DFT results

r²SCAN on r²SCAN+rVV10 geometries gives reacted SiH2Cl2 (split into Cl2Si (on Ru) and 2 × H (on Ru)) on adsorbate-free Ru(0001) (θ = 0.99 nm⁻²) (remark: other products may be lower) a work function after adsorption of 5.16 eV.